Calculated properties

AsPO$_2$F$_2$ (P1, no. 1); PBEsol+D3(BJ) (remark: doubtful: it includes the strain energy of another functional's geometry); energy of mixing ΔE$_{mix}$ (reference states: AsOF and POF, both in space group Cc) -15.35 meV atom⁻¹